First-principles data

We ran DFT-r2SCAN on CuGa3 [Immm] and found that its reflectance at 450 nm is 82 %, its reflectance at 550 nm is 79 %, its reflectance at 633 nm is 73 % and its reflectance at 650 nm is 72 %.